B₃P₂Sb (P3m1, No. 156) by DFT-r2SCAN → a 3.386 angstrom, c-axis length 16.62 angstrom
In4AlP4As (I-4m2) by LAK → calculated largest gap near EF 1.674 eV, calculated HOMO-LUMO gap 1.674 eV
AlLa₂Si(010) surface (Pmc2₁, No. 26), 6.1 Å film by DFT-HSE06 → work function 3.17 eV
Al₂Ni₃Sr (P6/mmm, No. 191), In replacing Al, 1 in 12 by DFT-r2SCAN → electronic DOS in a window of about ±0.4 eV centered on the Fermi energy 0.423 states/eV per atom
CCrMo₂N₂ (P6̄m2, No. 187), Se replacing N, 1 in 8 by DFT-HSE06 (remark: doubtful: it includes the strain energy of another functional's geometry) → substitution energy -1.21 eV
Ga₂S₅Te (P1, No. 1) by DFT-r2SCAN → formation energy -0.46 eV/atom
Cr₄GaW (F4̄3m, No. 216), Mo replacing Cr, 1 in 16 by MACE-MPA-0 (machine-learned potential) → substitution energy 0.78 eV
CaMgS2 (Cmcm) by DFT-r2SCAN → electron effective mass m* 0.57 mₑ